r2SCAN run on YRh2Ge2 in P4/nmm finished: unscreened plasma energy of free electrons = 4.31 eV, least unscreened plasma energy over polarisations = 3.14 eV, lowest plasmon = 17.75 eV, plasmonic quality −ε1/ε2 at 633 nm = 0.27, sunlight absorbed by an opaque piece = 41 %, daylight through a 10 nm film = 35 %
r²SCAN+rVV10 shifted to the HSE06 gap run on C14H11FN2OS in P-1, no. 2 finished: onset of direct absorption at 1 per μm = 3.49 eV, calculated onset above band gap = 0.18 eV, onset of direct absorption at 10 per μm = 3.56 eV, direct absorption at 589 nm = 0.00 per μm, efficiency of an ideal solar cell 0.5 μm thick by direct absorption = 1.3 %
r2SCAN run on LaYGe3 in Cmcm, no. 63 finished: mean Bader basin volume (La) = 23.5 Å³, mean Bader basin volume (Y) = 17.0 Å³, mean Bader basin volume (Ge) = 25.8 Å³
r2SCAN run on La2AuAl6Ge4 in R-3m, no. 166 finished: unscreened plasma energy of free electrons = 3.63 eV, least unscreened plasma energy over polarisations = 1.48 eV, lowest plasmon = 14.49 eV, sunlight absorbed by an opaque piece = 52 %, daylight through a 10 nm film = 25 %, width of hyperbolic range = 0.23 eV
r²SCAN+rVV10 run on C14H24Cu2O18 in P-1 finished: elastic constant (C45) = 3.2 GPa, elastic constant (C46) = -0.3 GPa, elastic constant (C56) = 2.1 GPa
r2SCAN run on FeGeOSe in Pca21, no. 29 finished: mean electron effective mass = 2.40 electron masses
GW (G0W0 from r²SCAN) run on SnSbBS4 in P21, no. 4 finished: calculated least direct gap = 2.77 eV, quasiparticle weight at valence top = 0.77, quasiparticle weight at conduction bottom = 0.78, calculated band gap with spin-orbit coupling = 2.59 eV, calculated least direct gap with spin-orbit coupling = 2.75 eV
r²SCAN+rVV10 run on Ba4BiP2 in I-42d, no. 122 (remark: elastically unstable) finished: density = 5.41 g/cm³
r²SCAN+rVV10 run on C16H11Cl2NOS in P-1, no. 2 finished: electrons per atom (filled shells, C 2p) = 2.7, band centre from the valence band top (filled shells, C 2p) = -5.14 eV, electrons per atom (filled shells, H 1s) = 0.7, band centre from the valence band top (filled shells, H 1s) = -6.03 eV, electrons per atom (filled shells, O 2p) = 4.7, band centre from the valence band top (filled shells, O 2p) = -3.54 eV
r2SCAN run on ScB12H12 in C2/c, no. 15 finished: electron mass within layers = 2.0 m_e, electron density of states mass = 7.6 m_e, effective density of conduction states at 300 K = 5.2e+20 per cm³, distance to the next conduction band of its spin = 0.12 eV, hole mass = 13 m_e, hole mass within layers = 9.6 m_e
r2SCAN run on Pd2Sn4Sb in R-3m, no. 166 finished: absorption of a small sphere in water (400 to 700 nm) = 14 μm²/μm³, absorption of a small sphere in water (700 to 1350 nm) = 3.0 μm²/μm³
r2SCAN run on AgHgPO4 in Fdd2, no. 43 finished: field gradient Vzz (Ag) = -15.4 ×10²¹ V/m², field gradient's asymmetry (Ag) = 0.18, field gradient Vzz (P) = -1.90 ×10²¹ V/m², field gradient's asymmetry (P) = 0.86